First-principles data

## C DB (three Si back bonds) with the DB atom replaced by B near the interface of SiO2 on the (0001) and (000-1) faces of 4H-SiC, 4H-SiC(000-1) C-face/SiO2, interface no. 2, 0.9 Å on the semiconductor side
r²SCAN results
remark: one site in one model; shallow levels aren't counted
lowest-formation-energy charge state with the Fermi level at the valence band edge of 4H-SiC: 1 e
lowest-formation-energy charge state at the 4H-SiC conduction band minimum: -1 e